Calculated properties

Formula	Symmetry	System	Theory	Result
LaPIn2O6	P-3m1	-	SCAN	computed bandgap energy 0.8 eV
Sn3SrBa2O9	Cmmm	-	MACE-MPA-0 (machine-learned potential)	compression modulus 134 GPa
AlGa5N6	P3m1	(10-10)-plane biaxial strain: -1.2%	HSE06@PBE	computed bandgap energy 3.3 eV
ZrTiN2	P4/mmm	-	PET-OMat-S (machine-learned potential)	V/N 11 Å³ per atom
Sc2GeSiO7	Cm	(001)-plane biaxial strain: -3%	DFT-PBEsol	V/N 12 Å³ per atom
SnSiO4	Cmmm	(001)-plane biaxial strain: +0.75%	DFT-PBEsol	ε_s 13
Ti2CaBaO6	P4mm	-	SevenNet-l3i5 (machine-learned potential)	minimum optical phonon frequency ω_min at the Γ point (imaginary modes negative) 15.98 cm⁻¹
Ni2PdPtSi4	Pm	(010)-plane biaxial strain: +2.4%	DFT-PBEsol	maximum distance from Si to its first-shell neighbors 2.734 Å; (010) out-of-plane strain -3.224 %